Calculated properties

Task: estimate the r2SCAN molecular dynamics result for the recoil ejection of Cl from the surface of clean Si(100)-p(2×2) (buckled dimers) + 0.8 HCl/nm² (kick along the outward normal to the Cl atom, which has 1 Cl-Si bond to the surface and is outermost, 1.18 nm² cell at 0 K, one trajectory after a recoil of 5.064 eV).
Answer: potential energy change at 10.14 fs 0.88 eV, potential energy change at 22.36 fs 2.02 eV, potential energy change at 35.56 fs 2.88 eV, potential energy change at 53.16 fs 3.62 eV and potential energy change at 75.16 fs 3.98 eV

Task: estimate the r2SCAN molecular dynamics result for one impact of a neutral 6.8 eV Xe atom on bare Pt(111) (incident at 45° from the normal, on a line that passes 1.09 Å from Pt at the top and 1.00 Å from Pt at the top, slab at 0 K, depths below the host's highest atom, negative above it) (remark: one trajectory, not a mean).
Answer: potential energy change at 352.1 fs 1.13 eV and potential energy change at 394.1 fs 1.12 eV

Task: estimate the r2SCAN molecular dynamics result for one impact of a neutral 15 eV He atom on pristine W(100) (incident along the normal, on a line that passes 0.35 Å from W 1.5 Å below the top and 1.87 Å from W 3.1 Å below the top, slab at 0 K, depths below the host's highest atom, negative above it) (remark: one trajectory, not a mean).
Answer: potential energy change at 0.5 fs 0.11 eV, potential energy change at 2.9 fs 0.36 eV, potential energy change at 5.4 fs 0.98 eV, potential energy change at 7.9 fs 2.22 eV, potential energy change at 10.6 fs 3.89 eV and potential energy change at 14.2 fs 13.19 eV

Task: estimate the r2SCAN molecular dynamics result for the recoil ejection of O from the surface of α-cristobalite SiO2(101) with 4.9 Si-CH3 per nm² (kick along the outward normal to the O atom, which has 2 O-Si bonds to the surface and lies 2.45 Å below the highest atom, 1.63 nm² cell at 0 K, one trajectory after a recoil of 11.92 eV).
Answer: potential energy change at 78.77 fs 9.91 eV, potential energy change at 102.56 fs 9.33 eV, potential energy change at 127.67 fs 9.60 eV and potential energy change at 151.67 fs 10.14 eV